Computed values

tetragonal Ba2CuScO4 [P4/mmm, No. 123] / r2SCAN / density 5.47 g/cm³ / energy above competing phases -41 meV/atom / cohesive energy 5.72 eV/atom
Cs2GeF6(110) (Fm-3m) deposited on Te(10-10) (P3121) / r²SCAN+rVV10 / work of separation 0.198 J/m² / shortest distance across 3.16 Å / interface dipole -0.143 eV
SrHCl(101) (P4/nmm) deposited on TaON(111) (P21/c) / r²SCAN+rVV10 / work of separation 0.810 J/m² / shortest distance across 1.90 Å / interface dipole -0.162 eV
Fm-3m PbS(100) on Fm-3m CaTe(100) / r²SCAN+rVV10 with HSE06 band edges / valence offset (film less substrate) 0.396 eV / conduction offset (film less substrate) -1.18 eV
AlAs/Al0.25Ga0.75As0.5P0.5 heterojunction (substrate: Al0.75Ga0.25As(110)) / HSE06 + spin-orbit coupling / electron barrier from the first layer into the second 0.172 eV / hole barrier from the first layer into the second -0.282 eV / theoretical first layer's gap 1.99 eV / theoretical second layer's gap 1.88 eV
Pnma NdGaO3(110) on P63mc ZnO(10-10) / r²SCAN+rVV10 / work of separation 1.65 J/m² / shortest distance across 1.96 Å / interface dipole -0.663 eV
ZnS(110)/Pt interface / r²SCAN with HSE06 band edges (remark: this method failed a lab check: a barrier's change between two contacts on one III–V crystal; this method failed a lab check: a barrier's change between two nitrides or other such compounds on Si or Ge) / electron barrier 1.50 eV / hole barrier 1.86 eV [experiment: Pt on ZnS: Schottky barrier for electrons 1.84 eV (300 K, vacuum cleaved, photoresponse)]
Na2O(110) (Fm-3m)/Ge(110) (Fd-3m) interface, coincidence cell 2 / r²SCAN+rVV10 with HSE06 band edges / valence offset (film less substrate) -3.77 eV / conduction offset (film less substrate) -0.853 eV
K2PtCl6(100) (Fm-3m)/ZnWO4(010) (P2/c) interface / r²SCAN+rVV10 with HSE06 band edges / valence offset (film less substrate) 0.735 eV / conduction offset (film less substrate) -0.689 eV
CdZnTe2(110)/HfN interface / r2SCAN / interface energy 0.926 J/m²
P2/c Lu2WO6(001) on I-42d CuGaS2(110) / r²SCAN+rVV10 / work of separation 1.31 J/m² / shortest distance across 1.82 Å / interface dipole -0.904 eV
Pt(111) (Fm-3m) deposited on TlInS2(0001) (P63/mmc) / r²SCAN+rVV10 / shortest distance across 2.67 Å / interface dipole 1.95 eV